DFT results

Formula & Case & Theory & Remark & Result \\
\hline
W(110), with half a layer of O in threefold hollows (2×1) & reaction MoO2Cl2 → MoOCl2* + O*, 1.13 nm² cell, gas at 10 Pa & transition-state theory on rev-vdW-DF2//r2SCAN+rVV10 & this method missed its lab check on sticking probabilities; a bond of the adsorbed molecule is much longer than in the gas; a higher saddle may lie on the way; a structure isn't fully relaxed; the path was followed in a higher electronic state; with estimated vibrations & log10 of the rate constant from the adsorbed state in s⁻¹ at 250 °C 10.7 \\
a-HfO$_2$ with a surface OH coverage of 6.7 per nm² & reaction O-H* + Hf(NO3)4 → O-Hf(NO3)3* + HNO3 at a full inhibitor layer of aniline (bound by aniline + OH* → C6H6N* + H2O; 4.2 per nm²), in-plane cell area 1.19 nm², pressure of the gas 10 Pa & transition-state theory on HSE06-D3(BJ)//r2SCAN+rVV10 & not checked against measurements; a surface atom is drawn up, over an unknown barrier; from a constrained structure, not a true saddle; its electronic state is in doubt; one patch of a glass that a learned potential made; the top may be a constrained point on the way into the layer; with estimated vibrations & log10 of the rate constant from the adsorbed state in s⁻¹ at 250 °C -15.7 \\
Si(100)-(2×1) with H-Si-Si-H surface dimers (one H per dimer atom) & reaction Si-H* + Ru(dmpd)2 → Si-Ru(dmpd)* + Hdmpd (with further changes of bonds; Ru(dmpd)2 = bis(2,4-dimethylpentadienyl)ruthenium), in-plane cell area 1.18 nm², pressure of the gas 10 Pa & transition-state theory on HSE06-D3(BJ)//r2SCAN+rVV10 & r2SCAN+rVV10 missed its lab check on sticking probabilities; a lower path may exist; crowded by its periodic images; the saddle may be that of another motion & log10 of the rate constant from the adsorbed state in s⁻¹ at 250 °C -0.1; lg(k$_{rev}$/s⁻¹), T = 250 °C -0.1; log10 of the probability of reaction per gas-surface collision at 250 °C -11.6 \\
bare Cu(111) slab & reaction [C2F3O2]* + HfCl4 → Cl* + [C2F3O2]HfCl3* at a full inhibitor layer of CF3COOH (bound by CF3COOH → C2O2F3* + ½ H2; 6.1 per nm²), less one molecule per cell,, in-plane cell area 1.48 nm², pressure of the gas 10 Pa & transition-state theory on rev-vdW-DF2//r2SCAN+rVV10 & not checked against measurements; from a constrained structure, not a true saddle; the top may be a constrained point on the way into the layer; with estimated vibrations & log10 of the rate constant from the adsorbed state in s⁻¹ at 250 °C 7.1 \\